Computed values

Hg2PBr (space group R3m, no. 160) | PBEsol | volume 29.4 Å³ per atom
(001)-oriented rutile hafnium(IV) oxide surface (space group P4_2/mnm, no. 136), slab thickness = 9.6 Å | RPBE | ionization potential 5.62 eV